| crystal | case | theory | net spin on all the Hf atoms [electrons] | net spin on all the O atoms [electrons] | net spin on all the S atoms [electrons] | net spin on all the W atoms [electrons] |
|---|---|---|---|---|---|---|
| monoclinic hafnium dioxide | sulfur-tungsten pair (S$_{O}$–W$_{Hf}$), Q = 0, S = 1, O site, CN 3, avg. d(O–Hf) = 2.08 Å, ~C1 | r²SCAN on HSE06 geometries | 0.10 | 0.41 | 0.06 | 1.43 |